Calculations on the (100) surface plane of RhCo (#59) (t_film = 7.8 Å) with DFT-LDA yield an electronic density of states near the Fermi level (within about 0.2 eV) of 1.814 states/eV per atom, a spin polarization ratio near the Fermi energy of -16.37 % and a maximum local spin moment of 1.676 μ_B. With WC, we obtain for Se substituting for I (4-fold site) in BaI2 (P-62m) (16.7% Se) a cell spin magnetic moment of 1 μ_B and a maximum local spin moment of 0.456 μ_B. Calculations on Al4P3As (#160) with DFT (PBE) yield a lowest zone-center optical phonon frequency (negative if imaginary) of 70.18 cm^-1. With PET-MAD-S 1.6+D3(BJ) (machine-learned potential), we obtain for an isolated sheet of InSbSeTe2 (#160) (thickness 1 layer) an E_form of -0.28 eV/atom. Calculations on a sheet of NbS2 (P63/mmc) (3 layers) with PBE+D3(BJ) yield an electronic density of states near the Fermi level (within about 0.2 eV) of 0.833 states/eV per atom. Calculations on a sheet of Bi2Sb2As3Br3 (Cm) (1 layer) with DFT-LDA yield a calculated E_gap of 0.19 eV. Calculations on neutral Va_Ti (site 1 of 3) in TiSiC2 (#156) (supercell size: 36 atoms) with DFT (r2SCAN) yield an average outward relaxation of the first-neighbor shell around the defect of 0.130 Å and a largest atomic shift in the host crystal of 0.293 Å. With PW91, we obtain for the (110) surface plane of PtSn4 (#68) (t_film = 8.5 Å) an electronic density of states near the Fermi level (within about 0.2 eV) of 0.478 states/eV per atom. With DFT (PBE), we obtain for the (100) surface of ScB2N3 (C2/m) (5.3 Å film) (remark: doubtful) a work function of 4.31 eV. When In (I4/mmm) is measured, the mean surface energy is 0.674 J/m² (high temperature, near melting point). With PET-MAD-S 1.6 (machine-learned potential), we obtain for the (001) surface plane of In (#225) (t_film = 7.2 Å) a specific surface energy of 0.37 J/m2. With rev-vdW-DF2, we obtain for I_Te (site 3 of 3) in WMoSTe3 (#156) (I doping level: 16.7%) a lattice constant a of 3.430 Å, a c-axis lattice parameter of 13.76 Å, a ⟨d_NN⟩ (dopant site, 3-fold coordination) of 2.851 Å and a lattice volume change on a per-atom basis of 0.423 %. Calculations on an isolated sheet of Ge2SSe (#26) (thickness 1 layer) with DFT-LDA yield an E_form of -0.19 eV/atom.